First-principles data

1. ordered Mg<sub>0.5</sub>Cd<sub>0.5</sub>Se (P-4m2): HSEsol (remark: doubtful: it includes the strain energy of another functional's geometry) alloy formation enthalpy from the F-43m parent compounds MgSe and CdSe 0.659 meV per atom